{"compound": "orthorhombic CaLa2Zn(001) surface", "space_group": "Immm, orthorhombic", "system": "12.3 Å film", "method": "HSE03", "density of states within about 0.2 eV of the Fermi level [states/eV per atom]": 1.152}
{"compound": "Mg4Zn3O7", "space_group": "R3", "system": "neutral Zn vacancy, 28-atom cell, from the pure elements", "method": "MACE-MPA-0 (machine-learned potential)", "formation energy [eV]": 3.33}
{"compound": "rhombohedral IrCo2Pt", "space_group": "R-3m, rhombohedral", "method": "PBEsol+SOC", "net magnetic moment [μB/atom]": 0.99}
{"compound": "LaRhGa", "space_group": "P-62m", "method": "PBEsol", "volume [Å³/atom]": 20.1}
{"compound": "trigonal BaMgAu2Al2", "space_group": "P-3m1, trigonal", "method": "PET-MAD-S 1.6 (machine-learned potential)", "lowest optical phonon at the zone centre (negative if imaginary) [cm⁻¹]": 54.88}
{"compound": "cinnabar-type HgSe", "space_group": "P3221", "system": "Cu substituting for Hg, 1 in 12", "method": "HSE06", "remark": "doubtful: it includes the strain energy of another functional's geometry", "substitution energy [eV]": 1.15}
{"compound": "monoclinic aluminium antimonide(010) surface", "space_group": "Cm, monoclinic", "system": "4.8 Å film", "method": "WC", "remark": "doubtful: it includes the strain energy of another functional's geometry", "surface energy [J/m2]": 0.55}
{"compound": "monoclinic Cs2TlSb", "space_group": "P2_1/m, monoclinic", "method": "LDA", "remark": "doubtful: it includes the strain energy of another functional's geometry", "formation energy [eV/atom]": -0.35}
{"compound": "orthorhombic HfNiP", "space_group": "Pnma, orthorhombic", "system": "Nb_{Hf}, 1 in 8", "method": "MACE-MPA-0 (machine-learned potential)", "substitution energy [eV]": 0.76}
{"compound": "tetragonal Sc4SiGeO10", "space_group": "I-4m2, tetragonal", "method": "mBJ", "mean electron effective mass [m_e]": 0.87}
{"compound": "CuAlSe2", "space_group": "R3m", "system": "(11-20) surface, 7.9 Å film", "method": "r²SCAN", "computed smallest direct gap [eV]": 1.578, "experiment": "bulk CuAlSe2 (chalcopyrite, I-42d): band gap = 2.7 eV (298 K)"}
{"compound": "ThCd2", "space_group": "P6/mmm", "system": "(10-11) surface, 10.6 Å film", "method": "r²SCAN", "surface energy [J/m2]": 0.96}
{"compound": "monoclinic Ca2Pd3Sb2", "space_group": "C2/m, monoclinic", "system": "V_{Pd}^× (6-fold site), 28-atom cell, from the pure elements", "method": "HSE06", "remark": "doubtful: it includes the strain energy of another functional's geometry", "formation energy [eV]": 1.59}
{"compound": "tetragonal Ti4MoNi", "space_group": "P4/mmm, tetragonal", "method": "mBEEF", "density of states within about 0.2 eV of the Fermi level [states/eV per atom]": 1.441}
{"compound": "TiNbMo2", "space_group": "F-43m", "system": "neutral Nb-on-Ti antisite, 32-atom cell", "method": "HSE06", "density of states within about 0.4 eV of the Fermi level [states/eV per atom]": 0.856}
{"compound": "monoclinic Cu2ZnSnSeTe3", "space_group": "Cm, monoclinic", "method": "GAM", "density of states within about 0.2 eV of the Fermi level [states/eV per atom]": 0.065}
{"compound": "orthorhombic MgZrRh", "space_group": "Pnma, orthorhombic", "system": "Cu_{Rh}, 1 in 8", "method": "BEEF-vdW", "remark": "doubtful: it includes the strain energy of another functional's geometry", "substitution energy [eV]": 1.39}
{"compound": "Pd13B2", "space_group": "P-1", "system": "C substituting for B, 1 in 4", "method": "PET-OMat-S (machine-learned potential)", "substitution energy [eV]": 1.53}
{"compound": "tetragonal Sr2Ca2In2N(110) surface", "space_group": "I4_1/amd, tetragonal", "system": "9.1 Å film", "method": "PBEsol", "surface energy [J/m2]": 0.79}
{"compound": "KGdS2", "space_group": "R-3m", "system": "(11-20) surface, 4.0 Å film", "method": "PBEsol", "surface energy [J/m2]": 0.59}
{"compound": "tetragonal V8Cr(100) surface", "space_group": "I4/mmm, tetragonal", "system": "4.4 Å film", "method": "MACE-MPA-0 (machine-learned potential)", "surface energy [J/m2]": 2.84}
{"compound": "orthorhombic CrRu5", "space_group": "Amm2, orthorhombic", "method": "MACE-MPA-0 (machine-learned potential)", "volume [Å³/atom]": 13.6}
{"compound": "CsKMg2As2", "space_group": "P4mm", "method": "PBEsol", "bulk modulus [GPa]": 22}
{"compound": "tetragonal Y2In3Al3N8", "space_group": "P-4, tetragonal", "system": "V_{Al}^× (site 1 of 2), 32-atom cell", "method": "TASK", "net spin moment of the cell [μB]": 3, "largest spin moment on one atom [μB]": 0.603}